* ordered BeSnAs0.5P1.5 [C2]: a fit to the RPA's screening (on r2SCAN's bands) range-separation parameter μ 1.24 Å⁻¹
* AlNb2 [P42/mnm]: r2SCAN cell volume per atom 17 Å^3/atom
* Ni5Si2 [Cccm]: r2SCAN density ρ 7.66 g/cm^3, E_compound − E_competing phases 45 meV/atom, cohesive energy of the solid 5.09 eV atom⁻¹, density of states at the Fermi level 0.49 per eV per atom [experiment: Ni5Si2 (hexagonal, P321): density = 7.58 g/cm³]
* ordered BeSn0.875Ge0.125As1.5P0.5 [P1], (021) slab: r2SCAN (remark: may be polar) surface energy γ 0.9 J/m^2
* Rh8ScHoB8 [P-4m2]: r2SCAN density ρ 9.07 g/cm^3, E_compound − E_competing phases 38 meV/atom, density of states at the Fermi level 0.47 per eV per atom
* scandium(III) oxide [R-3c]: HSE06 E_f -3.7 eV atom⁻¹ [experiment: Sc2O3 (Ia-3): formation enthalpy = -1910.6 kJ/mol]
* rhombohedral BiAlO3 [R3c]: HSE06 calculated minimum direct energy gap 4.11 eV, bandgap calculated with spin–orbit coupling (SOC) 3.67 eV
* zinc-blende GaSb [F-43m]: r2SCAN electronic contribution to the dielectric constant from r2SCAN 15.16 [experiment: electronic permittivity = 14.4 (table mostly at 300 K)]
* rocksalt nickel monoxide: r2SCAN density ρ 6.88 g/cm^3, cohesive energy of the solid 4.91 eV atom⁻¹ [experiment: density = 6.8 g/cm³ (theoretical density), cohesive energy = 915 kJ/mol (heats of formation)]
* PdK2As2 [Cmcm]: HSE06 calculated energy gap 1.5 eV
* NbLaGe3 [P63/mmc], (11-20) slab: r2SCAN+rVV10 surface energy γ 1.4 J/m^2
* Ga3Fe2Mn [Cmmm], (131) slab: r2SCAN (remark: on (131), C next to Fe, O to Fe and Ga) energy barrier for dissociating gaseous CO2 on the surface (r²SCAN) 0.509 eV
* Rb2PtBr6O18 [R-3], (10-11) slab: r2SCAN H2O adsorption energy at a metal or metalloid cation site -0.56 eV, CO adsorption energy at a metal or metalloid cation site -0.16 eV, CO adsorption energy minus H2O adsorption energy on a metal/metalloid cation 0.40 eV
* Hf3Se2 [I4/mmm]: r2SCAN+D4 modulus of elasticity in shear 46 GPa, Young's modulus of elasticity 110 GPa
* Rb3Se2H [P21/c], (011) slab: r2SCAN+rVV10 ionisation energy 2.9 eV
* Ni3Sn-type InSc3, (20-21) slab: r2SCAN surface energy γ 1.2 J/m^2